La2Au4ZnGa3 (P-4m2) was studied in r2SCAN, where its electric field gradient (EFG) Vzz at lanthanum nuclei equals 4.65 ×10²¹ V/m², its EFG asymmetry (La) equals 0.03, its magnitude of the La quadrupole coupling constant equals 23.2 MHz, its highest La NQR frequency equals 4.96 MHz, its electric field gradient (EFG) Vzz at zinc nuclei equals -0.29 ×10²¹ V/m² and its EFG asymmetry (Zn) equals 0.00. ordered Hf0.5Zr1.5Ir (Pmc2_1) was studied in r2SCAN, where its DOS at EF equals 0.73 per eV per atom.